First-principles data

At the Stillinger-Weber (force field) level, CdZn3S2Te2 in Amm2 (chemically ordered, Ima2) shows an energy relative to the ordered Cmm2 structure of 1.229 meV atom⁻¹.
At the RPBE level, Li3TaSe2Te2 in F-43m (remark: doubtful: it includes the strain energy of another functional's geometry) shows an energy relative to the ordered Cmm2 structure of 2.454 meV atom⁻¹.
At the AM05 level, ZrGe2SiO8 in Imm2 (remark: doubtful: it includes the strain energy of another functional's geometry) shows an energy relative to the ordered Cmm2 structure of -3.538 meV atom⁻¹.